formula  symmetry  case  method  remark  result
AlN(0001) surface with three F atoms per four surface Al atoms  -  surface Al atom (bonded to 3 N, and to C of the adsorbate; 1.7 Å below the adsorbate-free surface's top heavy atom; one of 2 alike) beside intact adsorbed AlMe3, θ = 1.00 nm⁻²  r2SCAN on r2SCAN+rVV10 geometries  the slab has an unscreened polarization field; a bond of the surface opens  Bader charge of Al (ground state) 2.38 e; Bader charge of Al (with the core hole, counting its charge) 2.58 e
uncovered (110) face of tungsten  -  Al atom (in CH3Al; bonded to C, and to 4 W of the surface) of the adsorbed product of the step AlMe2* → AlMe* + Me* (earlier: AlMe3 monomer dissociates at its bond to Me), θ = 0.88 nm⁻²  r2SCAN on r2SCAN+rVV10 geometries  the product may have lower forms  Bader charge of Al (ground state) 1.51 e; Bader charge of Al (with the core hole, counting its charge) 0.25 e; adsorbate's gain of Bader electrons with the core hole (which overstates the charge transfer) 2.10
zinc-blende AlAs  F-43m  V_As-C_As associate, charge +2, atom: Al with 1 C at 1.95 Å and 2 As at 2.46 Å, 1.9 Å from the defect  r2SCAN  -  Bader charge of Al (ground state) 1.99 e; change in the Bader charge of Al (from the perfect crystal) 0.00 e
α-Al2O3  R-3c  Zn_Al-Cl_O associate, charge 0, atom: Al with 5 O at 1.78 to 2.01 Å and 1 Cl at 2.13 Å, 2.1 Å from the defect  r2SCAN  -  Bader charge of Al (ground state) 2.50 e; change in the Bader charge of Al (from the perfect crystal) -0.02 e